Computed values

beta-Si3N4 (space group P63/m), Si on N's site next to interstitial H, on the N site with 3 Si neighbours at a mean 1.74 Å, net spin 0 μB at charge +2 and 1 μB at charge +1, in a metastable form at charge +2 by r²SCAN (remark: one charge is never the lowest (negative U); the pair isn't bound at some charges; such values missed their lab check) → emission linewidth at 0 K for electron capture by the +2 charge state 0.65 eV
wurtzite AlN (space group P63mc), Cr substituting for Al, total magnetic moment 4 μB for q = -1 and 5 μB for q = -2 by HISS (remark: such values missed their lab check) → full width at half maximum of the emission band at 0 K for hole capture at charge -2 0.54 eV